| formula | symmetry | case | functional | remark | result |
|---|---|---|---|---|---|
| GeBrI | - | ultrathin sheet, 2L, parallel, top-layer I over bottom-layer Ge | LDA | doubtful | electron affinity 4.88 eV |
| GaLiSeS | P2/c | SL with (m, n) = (2, 2) | PBEsol | - | D_calc 4.437 g cm⁻³; average nearest-neighbor distance 2.514 Å; a 6.176 Å; length of lattice vector b 7.271 Å; c 6.257 Å; conventional unit cell angle β 90.55 degrees |
| FeMgS2O8 | C2/m | SL with (m, n) = (1, 1) | MACE-MPA-0 (machine-learned potential) | - | elastic-constant Debye temperature T_D 498.2 K |
| Nb2LiKO6 | R3 | - | r2SCAN+D3(BJ)-ATM | - | formation energy per atom -2.75 eV per atom |